{"compound": "tiemannite (HgSe)", "system": "tin substitutional on selenium (SnSe), 12.5% Sn", "method": "DFT (r2SCAN)", "a-axis length [Å]": 6.229, "mean dopant–neighbour distance over the 4 closest atoms [Å]": 2.710, "volumetric strain based on volume per atom [%]": 2.258}
{"compound": "rock-salt InAs", "system": "scandium substitutional on indium (ScIn), 1 in 16", "method": "DFT (r2SCAN)", "a-axis length [Å]": 5.675, "mean dopant–neighbour distance over the 6 closest atoms [Å]": 2.808, "volumetric strain based on volume per atom [%]": -0.481}
{"compound": "Be12Nb", "space_group": "I4/mmm", "lab value": "a = 7.357, c = 4.247 Å (X-ray diffraction)", "method": "DFT (r2SCAN)", "a-axis length [Å]": 7.332, "cell parameter along the c axis [Å]": 4.187}
{"compound": "Er2Sn2O7 pyrochlore", "system": "nitrogen substitutional on oxygen (NO) (next to 4 Er), 1 in 28", "method": "DFT (PBEsol)", "a-axis length [Å]": 10.34, "mean dopant–neighbour distance over the 4 closest atoms [Å]": 2.227, "volumetric strain based on volume per atom [%]": -0.044}
{"compound": "SrLaAuSTe2", "space_group": "Cmcm", "method": "DFT (r2SCAN)", "a-axis length [Å]": 4.415, "b-axis length [Å]": 14.66, "cell parameter along the c axis [Å]": 10.92}
{"compound": "AgGaSTe", "space_group": "I212121", "method": "hybrid DFT (HSE06)", "a-axis length [Å]": 5.916, "b-axis length [Å]": 6.284, "cell parameter along the c axis [Å]": 11.19, "volumetric mass density [g cm⁻³]": 5.386, "average distance from each atom to its closest neighbor [Å]": 2.472, "mean separation ⟨d⟩ between gallium and its 4 closest neighbors [Å]": 2.461}
{"compound": "Cd8Se3Te5", "space_group": "Cm", "system": "bismuth substitutional on tellurium (BiTe) (site 2 of 3), 1 in 10", "method": "DFT (r2SCAN)", "a-axis length [Å]": 8.946, "b-axis length [Å]": 18.16, "cell parameter along the c axis [Å]": 7.855, "mean dopant–neighbour distance over the 4 closest atoms [Å]": 2.851, "volumetric strain based on volume per atom [%]": 0.328}
{"compound": "MgPb2S2Se", "space_group": "P3m1", "system": "Cl substituting for Se, 1 in 4", "method": "DFT (r2SCAN)", "a-axis length [Å]": 4.012, "cell parameter along the c axis [Å]": 10.52, "mean dopant–neighbour distance over the 6 closest atoms [Å]": 2.979, "volumetric strain based on volume per atom [%]": -0.490}
{"compound": "Rb2KRhCl6", "space_group": "P-3m1", "system": "tellurium substitutional on chlorine (TeCl), 1 in 18", "method": "hybrid DFT (HSE06)", "a-axis length [Å]": 7.373, "cell parameter along the c axis [Å]": 7.674, "mean separation between the doped site and its nearest neighbour (NN) [Å]": 2.569, "volumetric strain based on volume per atom [%]": 3.756}
{"compound": "BaNi4Au8", "space_group": "I4/mmm", "method": "DFT (r2SCAN)", "a-axis length [Å]": 9.138, "cell parameter along the c axis [Å]": 5.270}
{"compound": "2H β-GaSe", "system": "bismuth substitutional on selenium (BiSe), 1 in 16", "method": "r2SCAN+D3(BJ)", "a-axis length [Å]": 3.771, "cell parameter along the c axis [Å]": 16.24, "mean dopant–neighbour distance over the 3 closest atoms [Å]": 2.702, "volumetric strain based on volume per atom [%]": 1.655}
{"compound": "Fe11Si5", "space_group": "Pm-3m", "system": "antimony substitutional on silicon (SbSi) (site 2 of 3), 10% Sb", "method": "DFT (r2SCAN)", "a-axis length [Å]": 5.586, "mean dopant–neighbour distance over the 8 closest atoms [Å]": 2.523, "volumetric strain based on volume per atom [%]": 2.797}
{"compound": "cubic double perovskite Sr2AlTaO6", "system": "bismuth substitutional on strontium (BiSr), 1 in 8", "method": "DFT (r2SCAN)", "a-axis length [Å]": 7.798, "mean dopant–neighbour distance over the 12 closest atoms [Å]": 2.791, "volumetric strain based on volume per atom [%]": 0.434}
{"compound": "Cu2In2S3Te", "space_group": "C2", "system": "iodine substitutional on sulfur (IS) (site 1 of 2), 8.33% I", "method": "DFT (r2SCAN)", "a-axis length [Å]": 12.92, "b-axis length [Å]": 5.786, "cell parameter along the c axis [Å]": 5.743, "mean dopant–neighbour distance over the 4 closest atoms [Å]": 2.902, "volumetric strain based on volume per atom [%]": 3.663}
{"compound": "TaIrSi", "space_group": "Pnma", "system": "silver substitutional on tantalum (AgTa), 1 in 8", "method": "DFT (r2SCAN)", "a-axis length [Å]": 6.392, "b-axis length [Å]": 3.821, "cell parameter along the c axis [Å]": 7.256, "mean dopant–neighbour distance over the 15 closest atoms [Å]": 2.972, "volumetric strain based on volume per atom [%]": 0.679}
{"compound": "Mg2ScZrAu2Ag2", "space_group": "P-4m2", "system": "tantalum substitutional on zirconium (TaZr), 1 in 4", "method": "DFT (r2SCAN)", "a-axis length [Å]": 4.723, "cell parameter along the c axis [Å]": 6.632, "mean dopant–neighbour distance over the 8 closest atoms [Å]": 2.804, "volumetric strain based on volume per atom [%]": -0.869}